| crystal | case | theory | remark | result |
|---|---|---|---|---|
| gaseous BMe3(NH2Me) | - | PBE0-D3(BJ) | - | permanent dipole moment 4.60 D; E_HOMO -7.33 eV; calculated HOMO-LUMO separation 6.75 eV; E_ZPVE 482.2 kJ/mol; standard molar entropy at 298 K 376 J/(mol K); calculated harmonic wavenumber of the strongest IR absorption band 1015 cm^-1 |
| gaseous Ru(tmeda)(acac)2 | from the crystal with space group P-1, 2 formula units per primitive cell | rev-vdW-DF2 | - | permanent dipole moment 4.07 D; average Ru-O bond distance 2.028 angstrom; average Ru-N bond distance 2.161 angstrom |
| gaseous [V(OH)4]2 | - | PBE0-D3(BJ) | a ground state's spin is unsure | permanent dipole moment 0.49 D; E_HOMO -7.25 eV; calculated HOMO-LUMO separation 4.77 eV; E_ZPVE 297.5 kJ/mol; standard molar entropy at 298 K 514 J/(mol K); calculated harmonic wavenumber of the strongest IR absorption band 765 cm^-1 |
| gaseous Ru(CO)4(OH2) | - | PBE0-D3(BJ) | - | permanent dipole moment 4.53 D; E_HOMO -6.38 eV; calculated HOMO-LUMO separation 4.05 eV; E_ZPVE 152.5 kJ/mol; standard molar entropy at 298 K 464 J/(mol K); calculated harmonic wavenumber of the strongest IR absorption band 2058 cm^-1 |
| gaseous Cu(NH2) | name: amidocopper | ωB97M-V without VV10//ωB97X-D3(BJ) | - | permanent dipole moment 3.16 D |
| isolated neutral Mo–Ag atom pair | lowest electronic state found, positive when Ag carries the partial positive charge | scalar-relativistic r2SCAN | - | dipole moment with the atoms 0.3 Å apart -2.33 D; dipole moment with the atoms 0.35 Å apart -6.23 D; dipole moment with the atoms 0.4 Å apart -1.81 D; dipole moment with the atoms 0.45 Å apart -1.97 D; dipole moment with the atoms 0.5 Å apart -3.02 D; dipole moment with the atoms 0.6 Å apart -4.18 D |
| isolated neutral He–Ne atom pair | lowest electronic state found, positive when Ne carries the partial positive charge | scalar-relativistic r2SCAN | - | dipole moment with the atoms 1.2 Å apart 0.36 D; dipole moment with the atoms 1.3 Å apart 0.23 D; dipole moment with the atoms 1.4 Å apart 0.14 D; dipole moment with the atoms 1.5 Å apart 0.09 D; dipole moment with the atoms 1.6 Å apart 0.06 D; dipole moment with the atoms 1.8 Å apart 0.02 D |
| gaseous Co(allyl)(CO) | name: (allyl)(carbonyl)cobalt | ωB97M-V without VV10//ωB97X-D3(BJ) | - | permanent dipole moment 0.43 D |
| an isolated pair of neutral Xe and Au atoms | lowest electronic state found, positive if the Au end is positive | scalar-relativistic r2SCAN | - | dipole moment with the atoms 1.5 Å apart -2.10 D; dipole moment with the atoms 1.6 Å apart -2.15 D; dipole moment with the atoms 1.8 Å apart -2.37 D; dipole moment with the atoms 2 Å apart -2.61 D; dipole moment with the atoms 2.2 Å apart -2.73 D; dipole moment with the atoms 2.4 Å apart -2.67 D |
| gaseous WH2Cl2 | name: dichlorodihydridotungsten | ωB97M-V without VV10//ωB97X-D3(BJ) | - | permanent dipole moment 0.02 D |
| isolated neutral As–Kr atom pair | lowest electronic state found, positive when Kr carries the partial positive charge | scalar-relativistic r2SCAN | - | dipole moment with the atoms 2.2 Å apart 3.09 D; dipole moment with the atoms 2.4 Å apart 2.66 D; dipole moment with the atoms 2.6 Å apart 1.48 D; dipole moment with the atoms 2.8 Å apart 1.05 D; dipole moment with the atoms 3 Å apart 0.72 D; dipole moment with the atoms 3.25 Å apart 0.42 D |
| gaseous SnMe(NMe2)2 | name: bis(dimethylamido)(methyl)tin | ωB97M-V without VV10//ωB97X-D3(BJ) | - | permanent dipole moment 0.41 D |